{"compound": "AgMg4Rh3", "space_group": "R-3m, No. 166", "method": "r²SCAN+rVV10", "heat of formation [eV atom⁻¹]": -0.42}
{"compound": "In4La", "space_group": "Cmmm, No. 65", "method": "r²SCAN+rVV10", "heat of formation [eV atom⁻¹]": -0.47}
{"compound": "Ba2O6TeZn", "space_group": "C2/m, No. 12", "method": "r²SCAN+rVV10", "heat of formation [eV atom⁻¹]": -2.29}
{"compound": "CuZn2GaS4", "space_group": "I-42m", "method": "r²SCAN+rVV10", "heat of formation [eV atom⁻¹]": -0.84}
{"compound": "cubic PbZrO3", "space_group": "Pm-3m", "method": "r2SCAN meta-GGA", "heat of formation [eV atom⁻¹]": -2.65}
{"compound": "CdGa4P4S", "space_group": "R3m", "method": "r2SCAN meta-GGA", "heat of formation [eV atom⁻¹]": -0.56}
{"compound": "Hg8Tl", "space_group": "I4/mmm", "method": "r²SCAN+rVV10", "heat of formation [eV atom⁻¹]": -0.03}
{"compound": "AgBi2Y", "space_group": "P4/nmm, No. 129", "method": "r²SCAN+rVV10", "heat of formation [eV atom⁻¹]": -0.54}